First-principles data

According to HSE06, a Mn dopant on a Zr site (MnZr) in monoclinic ZrO₂ (P2₁/c) (charge +1, spin 2, about C1 symmetry, nucleus: Zr with 7 O at 2.04 to 2.28 Å, 3.14 Å from the atom with the most spin) (remark: hardly checked against measurements for such a metal; the isotropic part is numerically unsure by about 3 MHz; the isotropic part lacks core polarization) has an isotropic component of the ⁹¹Zr hyperfine tensor of -3.49 MHz.
According to r2SCAN on HSE06 geometries, a complex of a W dopant on a Hf site and a Ga dopant on a Hf site (WHf–GaHf) in ZrHfO₄ (Pc) (polar orthorhombic phase, Hf and Zr in alternate (001) planes, charge 0, spin 1/2, about C1 symmetry, nucleus: Zr with 7 O at 2.02 to 2.32 Å, 3.46 Å from the atom with the most spin) (remark: hardly checked against measurements for such a metal; the isotropic part is numerically unsure by about 3 MHz; the isotropic part lacks core polarization; in a test radical the isotropic part was over 25% off the all-electron value) has an isotropic component of the ⁹¹Zr hyperfine tensor of -9.94 MHz.